[SevenNet-l3i5 (machine-learned potential)] magnesium zinc selenide (MgZnSe₂) (R-3m): lowest optical phonon at the zone centre (negative if imaginary) = 41.62 cm⁻¹
[PBEsol+DMFT] barium ruthenium antimonide (BaRuSb) (P4/nmm): largest lasting moment of a d shell in the paramagnet = 0.073 μB, largest instantaneous moment of a d shell = 1.438 μB, mass enhancement of the quasiparticles = 1.078
[HSE] Ga₂InBPN₃ (Cm): formation energy = -0.13 eV per atom
[GGA-PBEsol] scandium gallium aluminum nitride (Sc₂Ga₃AlN₆) (Cmmm): lowest optical phonon at the zone centre (negative if imaginary) = 124.2 cm⁻¹
[GGA-PBEsol] Pb₄SSe₂Te (R3m), at a pressure of 2 GPa: volume = 27.9 Å³ per atom
[HSE03+SOC] intermetallic Zr₃Rh (Pm-3n): density of states within about 0.2 eV of the Fermi level = 1.122 states/eV per atom
[r²SCAN] YPdZnGa2 (I-4m2): resistivity times mean free path, ρλ (along c) = 9.830 10⁻¹⁶ Ω m²
[TM] Cd₄S₃Te (Pmn2₁): hole mass (harmonic mean over directions) = 0.333 m_e